First-principles data

We ran r2SCAN+D4 on K2NaLiTeSe in I212121 (remark: doubtful) and found that its reciprocal of the direction-averaged inverse hole effective mass is 0.861 m_e.

When B4NP3 in P3m1 is calculated with DFT-PBEsol, the reciprocal of the direction-averaged inverse hole effective mass is 0.349 m_e, the Voigt–Reuss–Hill shear modulus is 140.3 GPa, the E_VRH is 337.7 GPa, the single-crystal elastic constant C11 is 369.4 GPa and the single-crystal elastic constant C12 is 125.7 GPa.

We ran r2SCAN+D3(BJ) on Sn4S6TeSe in P3m1 and found that its reciprocal of the direction-averaged inverse hole effective mass is 0.539 m_e, its frequency of the highest optical mode at Γ in the computed cell is 321.9 cm^-1 and its mixing energy relative to Sn2S3Se and Sn2S3Te in the P-3m1 structure is 3.041 meV/atom.

We ran AM05 on Mg2GeO4 in I-42m (remark: doubtful) and found that its reciprocal of the direction-averaged inverse hole effective mass is 4.427 m_e.

When Au3TaTe4 in P-43m is calculated with mTASK, the reciprocal of the direction-averaged inverse hole effective mass is 0.336 m_e.

We ran DFT (r2SCAN) on SnGeSi4 in P3m1 and found that its reciprocal of the direction-averaged inverse hole effective mass is 0.171 m_e.

We ran TASK on CuMg2AlS4 in I-4 (remark: doubtful) and found that its reciprocal of the direction-averaged inverse hole effective mass is 2.382 m_e.

We ran DFT (r2SCAN) on Mg2CdZnSe4 in R3m and found that its reciprocal of the direction-averaged inverse hole effective mass is 0.601 m_e.